| crystal | symmetry | case | functional | remark | result |
|---|---|---|---|---|---|
| A15 IrV3 | - | antimony at the vanadium position (Sb_V), 1 in 24 | r2SCAN+D3(BJ)+SOC | - | density of states within about 0.4 eV of the Fermi level 0.730 states/eV per atom |
| MoW2SnS8 | Pmm2 | - | DFT-LDA | - | density of states within about 0.4 eV of the Fermi level 0.221 states/eV per atom |
| Sr2UCoO6 | Fm-3m | - | PBEsol+U | doubtful | density of states within about 0.4 eV of the Fermi level 0.422 states/eV per atom; spin polarisation near the Fermi level -72.40 % |
| Ti5Ge3 | P6_3/mcm | lead at the germanium position (Pb_Ge), 1 in 12 | AM05 | - | density of states within about 0.4 eV of the Fermi level 0.783 states/eV per atom |